First-principles data

compound	space group	theory	result
AlP2O6F	C2/c, No. 15	r2SCAN+SOC	valence-band spin splitting 0.00 meV; α (VB spin splitting) 0.00 eV Å; conduction-band spin splitting 0.00 meV; spin-splitting strength α in the conduction band 0.00 eV Å
Ca8RhAg2	C2/m, No. 12	r2SCAN meta-GGA	electron count per formula unit in the interstitial region 0.33